Calculated properties

DFT (r2SCAN) gives Ca4HF8 (R-3m, No. 166) a total magnetic moment per atom of 0.00 μB per atom.